When the neutral aluminum vacancy (V_Al) (site 1 of 3) in GaAlAs2 (space group Cm, #8) (36-atom cell, from the pure elements) is calculated with MACE-MPA-0 (machine-learned potential), the formation enthalpy is 3.17 eV.
When the neutral rhodium vacancy (V_Rh) in antifluorite Rh2P (24-atom cell, Rh-rich) is calculated with PET-MAD-S 1.6 (machine-learned potential), the formation enthalpy is 1.85 eV.
We ran MACE-MPA-0 (machine-learned potential) on the neutral germanium vacancy (V_Ge) (4-fold site) in LiSr2Ge3 (space group Pnnm, #58) (48-atom cell, from the pure elements) and found that its formation enthalpy is 1.30 eV.
We ran SevenNet-0 (machine-learned potential) on neutral antisite gallium on the vanadium sublattice (Ga_V) in GaVC2 (space group R3m, #160) (28-atom cell, from the pure elements) and found that its formation enthalpy is 0.83 eV.
We ran MACE-MPA-0 (machine-learned potential) on neutral antisite tantalum on the hafnium sublattice (Ta_Hf) in HfTa3C4 (space group Pm-3m, #221) (32-atom cell, from the pure elements) and found that its formation enthalpy is 0.97 eV.
We ran PBEsol on the neutral aluminum vacancy (V_Al) (2-fold site) in EuCoPdAl9 (space group P-6m2, #187) (24-atom cell, from the pure elements) and found that its formation enthalpy is 1.28 eV.
When the neutral silicon vacancy (V_Si) (next to 5 Si and 5 W) in W2MoSi6 (space group C2/m, #12) (27-atom cell, from the pure elements) is calculated with r²SCAN, the formation enthalpy is 2.90 eV.
We ran PBE on a neutral Ge-on-C antisite (next to 1 Ge and 3 Si) in GeSiC2 (space group R3m) (28-atom cell, from the pure elements) (remark: doubtful: it includes the strain energy of another functional's geometry) and found that its formation enthalpy is 3.51 eV.
We ran AM05 on the neutral chlorine vacancy (V_Cl) in vacancy-ordered double perovskite Cs2SnCl6 (space group Fm-3m, #225) (36-atom cell, from the pure elements) (remark: doubtful: it includes the strain energy of another functional's geometry) and found that its formation enthalpy is 2.12 eV.
We ran PET-MAD-S 1.6 (machine-learned potential) on a neutral Nb vacancy (site 1 of 2) in Nb2W2SSe7 (space group P3m1) (48-atom cell, from the pure elements) (remark: doubtful: it includes the strain energy of another functional's geometry) and found that its formation enthalpy is 4.64 eV.
When neutral antisite niobium on the aluminum sublattice (Nb_Al) in Nb2AlC MAX phase (32-atom cell, from the pure elements) is calculated with PBE (remark: doubtful), the formation enthalpy is 1.34 eV.
We ran LDA on the neutral gallium vacancy (V_Ga) (site 4 of 4) in Ga4Se3S (space group P3m1, #156) (32-atom cell, from the pure elements) (remark: doubtful: it includes the strain energy of another functional's geometry) and found that its formation enthalpy is 2.55 eV.
We ran PBE+D3(BJ) on the neutral lithium interstitial (Li_i) in SeS2 (space group C2, #5) (24-atom cell, Se-rich) and found that its formation enthalpy is -0.76 eV.
When the neutral barium vacancy (V_Ba) (site 3 of 3) in Ba4Nb2O9 (space group P63/m, #176) (30-atom cell, from the pure elements) is calculated with SevenNet-0 (machine-learned potential), the formation enthalpy is 7.41 eV.
We ran SevenNet-0+D3(BJ) (machine-learned potential) on a neutral Zn-on-Sn antisite (site 2 of 2) in MgZnSn2O6 (space group R3) (40-atom cell, from the pure elements) and found that its formation enthalpy is 3.93 eV.
When a neutral N-on-C antisite in Ta2Nb2CN3 (space group P3m1) (32-atom cell, from the pure elements) is calculated with PBE, the formation enthalpy is -0.98 eV.
We ran LDA on the neutral silver vacancy (V_Ag) (site 4 of 5) in Ag11CuSn4 (space group Fmm2, #42) (32-atom cell, from the pure elements) (remark: doubtful: it includes the strain energy of another functional's geometry) and found that its formation enthalpy is 0.84 eV.
We ran SCAN on a neutral Ni vacancy in NiSb2 (space group Pnnm) (24-atom cell, Ni-rich) (remark: doubtful: it includes the strain energy of another functional's geometry) and found that its formation enthalpy is 1.80 eV.
We ran PBE+rVV10L on neutral antisite indium on the scandium sublattice (In_Sc) in InScO3 (space group P63/mmc, #194) (30-atom cell, from the pure elements) (remark: doubtful: it includes the strain energy of another functional's geometry) and found that its formation enthalpy is 4.98 eV.
We ran MACE-MPA-0 (machine-learned potential) on the neutral niobium vacancy (Vac_Nb) in VNbSe4 (space group P-6m2, #187) (24-atom cell, from the pure elements) (remark: doubtful: it includes the strain energy of another functional's geometry) and found that its formation enthalpy is 3.96 eV.
We ran PBEsol on neutral interstitial oxygen (O_i) in rutile-type SiO2 (24-atom cell, Si-rich) and found that its formation enthalpy is 9.53 eV.
We ran r²SCAN on the neutral strontium vacancy (V_Sr) (next to 6 Sn) in SrInSn (space group P63/mmc, #194) (36-atom cell, from the pure elements) and found that its formation enthalpy is 2.70 eV.
When the neutral gallium vacancy (V_Ga) in GaAlP2 (space group P3m1, #156) (36-atom cell, from the pure elements) is calculated with SevenNet-0 (machine-learned potential), the formation enthalpy is 2.92 eV.
We ran MACE-MPA-0 (machine-learned potential) on the neutral hydrogen interstitial (H_i) in Ga3AsSb2 (space group Cm, #8) (30-atom cell, from the pure elements) and found that its formation enthalpy is 0.90 eV.
We ran PBEsol+D3 on a neutral P vacancy (site 1 of 3) in Ga6P5As (space group Pmm2) (24-atom cell, from the pure elements) (remark: doubtful: it includes the strain energy of another functional's geometry) and found that its formation enthalpy is 3.45 eV.
We ran PET-OMat-S (machine-learned potential) on a neutral Mo vacancy in MoAl5 (space group P-1) (36-atom cell, Mo-rich) and found that its formation enthalpy is 3.03 eV.
When the neutral nitrogen vacancy (V_N) (site 1 of 3) in Sc4InN5 (space group R-3m, #166) (30-atom cell, from the pure elements) is calculated with PBEsol, the formation enthalpy is 1.98 eV.
When a neutral Si vacancy (site 4 of 4) in GeSi2N4 (space group Pm) (28-atom cell, from the pure elements) is calculated with PBE+D3(BJ) (remark: doubtful: it includes the strain energy of another functional's geometry), the formation enthalpy is 11.71 eV.
We ran LDA on the neutral silicon vacancy (V_Si) (site 7 of 7) in Si7C5Ge2 (space group P1, #1) (28-atom cell, from the pure elements) (remark: doubtful: it includes the strain energy of another functional's geometry) and found that its formation enthalpy is 0.94 eV.
When neutral interstitial indium (In_i) in InScN2 (space group P3m1, #156) (under -1% of biaxial strain in the (0001) plane, 36-atom cell, from the pure elements) is calculated with PET-OMat-S (machine-learned potential), the formation enthalpy is 5.08 eV.
We ran SevenNet-l3i5 (machine-learned potential) on neutral antisite zinc on the tin sublattice (Zn_Sn) in ZnSnP2 (space group P-4m2, #115) (32-atom cell, from the pure elements) and found that its formation enthalpy is 0.22 eV.
We ran MACE-MPA-0+D3(BJ) (machine-learned potential) on the neutral phosphorus vacancy (V_P) (next to 2 Al and 2 In) in InAl2P3 (space group Imm2, #44) (30-atom cell, from the pure elements) and found that its formation enthalpy is 2.38 eV.